{"formula": "a shorted capacitor of polar (Pca21) Hf0.5Zr0.5O2 (001) between Mo(110) electrodes", "case": "8 cation planes thick, ordered alloy, bcc Mo strained to fit the film, abrupt single-domain model, polarization counted from cubic fluorite, with Nb in place of all the outermost cations and 1/2 O added for each outermost cation at its top interface, polarized toward the top interface, at the interface that the polarization points away from", "xc": "r²SCAN+rVV10", "remark": "not checked against measurements", "number of contacts per unit area between film O and electrode Mo atoms [per nm²]": 18.9, "minimum distance between O in the film and Mo in the electrode [Å]": 2.07, "avg. contact length, film O to electrode Mo [Å]": 2.19, "number of contacts per unit area between film Zr and electrode Mo atoms [per nm²]": 13.9, "minimum distance between Zr in the film and Mo in the electrode [Å]": 2.94, "avg. contact length, film Zr to electrode Mo [Å]": 3.41}